DFT results

Task: estimate the PET-OMat-S+D3(BJ) (machine-learned potential) result for ordered Al0.5In0.25Ga0.25Se0.5S0.5 (Cm) (Cm site ordering, fraction of unlike pairs = 67%) (remark: doubtful: it relaxed to a cell whose proportions differ from the given one's by over 8%).
Answer: energy of formation -0.7 eV/atom

Task: estimate the DFT-HSE06 result for Au3Cu (I4/mmm).
Answer: energy of formation 0.0 eV/atom
Measurements on Au3Cu (phase not stated) find a formation enthalpy of -16.1 kJ/mol (298 K).